Simulation summary

| Formula | Space group | System | Functional | Remark | Result |
|---|---|---|---|---|---|
| AlInO6Sc2 | Cm, monoclinic | - | PBEsol | - | average electron effective mass 0.58 m0 |
| AlGaTi2 | Pmmm, orthorhombic | - | MACE-MPA-0 (machine-learned potential) | - | E_f -0.44 eV atom⁻¹ |
| CNTaTi | R3m, rhombohedral | (11-20)-oriented surface, d_slab = 9.2 Å | PBEsol | - | near-Fermi-level density of states (DOS, window half-width ≈ 0.2 eV) 0.344 states/eV per atom |
| C3Si2Ta | P3m1, trigonal | neutral Si vacancy (VSi) (site 2 of 4), 48-atom supercell, referenced to the pure elements | rev-vdW-DF2 | doubtful: it includes the strain energy of another functional's geometry | E_f 6.07 eV |
| GeSiN2O | P21 | - | PBE | - | V/N 13.2 Å³ per atom |
| W2RuIrO8 | Cmm2 | neutral O vacancy (site 1 of 4), 24-atom cell | r²SCAN+rVV10 | doubtful | near-Fermi-level density of states (DOS, window half-width ≈ 0.4 eV) 0.355 states/eV per atom |
| Ru2CoNiAl4 | Cmmm | - | revTPSS | - | near-Fermi-level density of states (DOS, window half-width ≈ 0.4 eV) 0.487 states/eV per atom |
| fluorite zirconium oxide | - | neutral Li in an interstitial position (Li_i), Zr-rich limit, 24-atom supercell | PBE | - | E_f 1.84 eV |